Relaxed structures from a DFT study of the recoil ejection of I from the surface of Si(100)-(2×1), with one H on each dimer atom, then modified (H replaced by I: 0.8 per nm²)

They can include metastable forms, forms that only their symmetry keeps from distorting, and reference structures, such as a clean host or a free molecule. Many lattices were held, and may come from another functional. Learned potentials proposed many of the starting structures, and made any amorphous part.

A slab (23 H, 1 I and 56 Si atoms), relaxed in r2SCAN with the first 32 atoms held:
80
Lattice="10.8715 0 0 0 10.8715 0 0 0 25.2" pbc="T T F"
H 0.806 0.806 2.006
H 6.239 0.804 2
H 1.912 1.912 2.006
H 7.35 1.914 2
H 3.524 3.524 2.006
H 8.957 3.522 2
H 4.63 4.63 2.006
H 10.068 4.632 2
H 0.804 6.239 2
H 6.242 6.242 2.006
H 7.348 7.348 2.006
H 1.914 7.35 2
H 3.522 8.957 2
H 8.959 8.959 2.006
H 4.632 10.068 2
H 10.066 10.066 2.006
Si 0 0 2.928
Si 5.436 0 2.928
Si 2.718 2.718 2.928
Si 8.154 2.718 2.928
Si 0 5.436 2.928
Si 5.436 5.436 2.928
Si 2.718 8.154 2.928
Si 8.154 8.154 2.928
Si 4.077 1.359 4.287
Si 9.513 1.359 4.287
Si 1.359 4.077 4.287
Si 6.795 4.077 4.287
Si 4.077 6.795 4.287
Si 9.513 6.795 4.287
Si 1.359 9.513 4.287
Si 6.795 9.513 4.287
Si 8.131 0.023 5.644
Si 5.46 2.693 5.643
Si 10.848 2.741 5.644
Si 8.177 5.413 5.642
Si 2.694 5.46 5.643
Si 0.022 8.131 5.643
Si 5.412 8.177 5.644
Si 2.741 10.849 5.642
Si 1.358 1.357 6.916
Si 4.077 4.076 6.913
Si 6.797 6.795 6.916
Si 9.512 9.512 6.918
Si 6.795 1.359 7.086
Si 9.511 4.077 7.083
Si 1.357 6.796 7.083
Si 4.076 9.514 7.083
Si 0.001 -0.001 8.233
Si 2.722 2.715 8.227
Si 5.439 5.432 8.227
Si 8.155 8.153 8.234
Si 8.156 2.717 8.486
Si 10.865 5.441 8.482
Si 2.712 8.16 8.482
Si 5.436 10.869 8.485
Si 9.591 1.282 9.725
Si 3.999 1.432 9.725
Si 1.422 3.992 9.709
Si 6.72 4.153 9.725
Si 4.16 6.731 9.709
Si 9.434 6.873 9.731
Si 6.871 9.433 9.725
Si 1.28 9.59 9.731
Si 2.211 0.508 10.949
Si 0.507 2.211 10.949
Si 4.931 3.221 10.941
Si 3.227 4.926 10.892
Si 7.645 5.942 10.949
Si 5.942 7.646 10.949
Si 8.661 10.364 10.943
Si 10.364 8.66 10.953
H 2.591 0.129 12.342
H 0.128 2.601 12.338
H 5.278 2.873 12.349
H 8.022 5.561 12.342
H 5.551 8.024 12.338
H 10.739 8.283 12.346
H 8.279 10.744 12.335
I 2.551 5.602 13.181
